Computed values

crystal; space group; system; theory; remark; result
reaction Mo((CH3)3CN)2Cl2* → Mo(CH3C(CH2)(CH3)N)((CH3)3CN)Cl2* + H* on Mo(110) precovered with 6.8 N per nm²; -; simulation cell of 1.75 nm² in the surface plane; rev-vdW-DF2; "this method missed its lab check on clean surfaces' barriers; the surface itself rearranges; the layer rearranges into a higher form than its reference, and a lower one may exist"; "reverse reaction barrier with respect to separately adsorbed products 1.36 eV; transition-state energy relative to the gas-phase reactant -2.28 eV"
CH₃CCHC–NiSi(010) adsorption system (nickel/silicon surface termination, Miller indices in the b < a < c setting); -; -; rev-vdW-DF2; -; "shortest adsorbate-to-substrate C–Si bond distance 1.88 angstrom; shortest adsorbate-to-substrate C–Ni bond distance 2.10 angstrom; longest C–C bond in the adsorbed species 1.51 angstrom; adsorbate C–H bond length 1.10 angstrom"
decomposition of adsorbed CHCHC to adsorbed CHC and adsorbed CH on Rh(111) with 4.0 preadsorbed I atoms per nm²; -; simulation cell of 1.01 nm² in the surface plane; harmonic transition-state theory on r2SCAN+rVV10//rev-vdW-DF2; "the same calculation in rev-vdW-DF2 missed its lab check on clean surfaces' barriers; the slab's lower magnetic state isn't used"; "decadic logarithm of the forward rate coefficient in s⁻¹ at 200 °C 0.6; decadic logarithm of the forward rate coefficient in s⁻¹ at 300 °C 2.8; decadic logarithm of the forward rate coefficient in s⁻¹ at 400 °C 4.4; log10 of the reverse reaction rate per site in s⁻¹ at unit coverages and 300 °C 4.7"
the Al adatom on Ca-terminated C15 Al2Ca(311); -; ideal cut, lowest-energy termination; RPBE + transition-state theory with r2SCAN vibrations; "the same calculation in r2SCAN missed its lab check on pure metals' adatoms; this ideal face wouldn't be stable in equilibrium"; log10 of the single-defect diffusivity in the [01̄1] direction in cm² s⁻¹ at 300 °C -8.1
magnesia; -; substitutional K on the Mg site, q = -1, no scattering by free electrons or holes; r2SCAN + T-matrix and Boltzmann transport; "this method missed its lab check on dopants that give free carriers; the defect's scattering is probably a little low"; "defect concentration for a 10% reduction in lattice thermal conductivity at 300 K 3.4e+19 per cm³; defect concentration for a 50% reduction in lattice thermal conductivity at 300 K 6.6e+20 per cm³"
(0001) surface of β-Si₃N₄ with 6.0 OH and 6.0 NH groups per square nanometre; -; reaction N-H* + Mo(NMe2)4 → N-Mo(NMe2)3* + HNMe2 (Mo(NMe2)4 = tetrakis(dimethylamido)molybdenum), surface cell area 1.50 nm², p = 10 Pa; transition-state theory on ωB97M-V//r2SCAN+rVV10; "r2SCAN+rVV10 missed its lab check on sticking probabilities; a higher saddle may lie on the way; a structure isn't fully relaxed; an unconfirmed saddle; its electronic state is in doubt; other bonds change too; the product isn't quite the equation's; the slab has a lower form; with estimated vibrations"; "log10(net TOF / s⁻¹) at 150 °C, without competing reactions -9.6; log10(net TOF / s⁻¹) at 250 °C, without competing reactions -8.6; log10(net TOF / s⁻¹) at 350 °C, without competing reactions -7.8; log10(net TOF / s⁻¹) at 450 °C, without competing reactions -7.3"
gas-phase dissociative electron attachment e⁻ + MeSO3H → CH2SO2OH + H⁻; -; parent molecule: methanesulfonic acid; PBE0-D3(BJ)//ωB97X-D3(BJ); not checked against measurements; E_th (thermochemical, 0 K) 3.72 eV
dissociation step *CHOH → *CH + *OH on the (111) facet of Al₃Sc terminated by both Al and Sc; -; -; harmonic transition-state theory on r2SCAN+rVV10//rev-vdW-DF2; the same calculation in rev-vdW-DF2 missed its lab check on barriers; "decadic logarithm of the forward rate coefficient in s⁻¹ at 200 °C 8.8; decadic logarithm of the forward rate coefficient in s⁻¹ at 300 °C 9.6; decadic logarithm of the forward rate coefficient in s⁻¹ at 400 °C 10.2; log10 of the reverse reaction rate per site in s⁻¹ at unit coverages and 300 °C -4.7"
oxidation of the Ge–H bond in the Ge cluster model GeH₂(GeH₃)-H by H₂O₂ in aqueous solution; -; concerted oxidation with 3 additional explicit waters, etchant concentration 1 mol L⁻¹; LC-ωPBE-D3(BJ)/SMD//B3LYP-D4; "this method missed its lab check; B3LYP-D4 and ωB97M-V disagree, so the saddle may be misplaced; ωB97M-V's barriers for Ge and SiGe are far above those from measured etch rates"; "Gibbs energy of activation at 25 °C taken as the largest increase from the reactants or any preceding minimum 191.4 kJ mol⁻¹; lg(k/s⁻¹) per bond from Eyring theory at 25 °C and c(etchant) = 1 mol/L -20.7"
cubic titanium mononitride; Fm3̄m; large island, one atomic layer thick, on the (100) facet, unreconstructed surface, 2D Wulff shape from step edges parallel to [010] and [011], T = 0 K; LDA on rescaled PBEsol geometries; the same calculation in r2SCAN+rVV10 missed its lab check; "maximum-to-minimum width ratio of the island 1.41; island perimeter fraction of [010]-oriented steps 100 %; island perimeter fraction of [011]-oriented steps 0.0 %"
Hf₀.₅Zr₀.₅O₂ (monoclinic, P21/c); -; 0% biaxial strain relative to the polar phase's (001) plane, lowest-energy orientation for this phase, one Hf₁₆Zr₁₆O₆₄ SQS cell; DFT (LDA); not checked against measurements; "shortest cell edge in the pseudocubic setting 4.997 angstrom; second-longest pseudocubic lattice parameter 5.198 angstrom; longest pseudocubic axis 5.219 angstrom"
HfO2; Pca21; interstitial Br, in the lowest form on its migration path; DFT-PBEsol; "a rival form or path lies close; not checked against measurements"; "relaxation volume ΔV_rel of the +1 charge state, Fermi energy at the valence band edge 17.9 Å³; relaxation volume ΔV_rel of the +1 charge state, Fermi energy at the conduction band edge 19.8 Å³"